Calculations on aluminum replacing nickel (AlNi) in L10 NiPt (space group #123) (1-in-16 replacement) with r2SCAN meta-GGA yield a substitutional energy of -2.24 eV. Calculations on silicon replacing indium (SiIn) in Ba3In2P4 (space group #15) (1-in-8 replacement) with DFT (PBEsol) yield a substitutional energy of 0.71 eV. With r2SCAN meta-GGA, we obtain for Sn substituting for Tl (site 1 of 2) in RbTlBr3 (space group R-3) (1 in 6) a substitutional energy of -0.45 eV. With DFT (PBEsol), we obtain for gallium replacing aluminum (GaAl) in AlPd9Ti2 (space group #123) (1-in-4 replacement) a substitutional energy of 0.58 eV.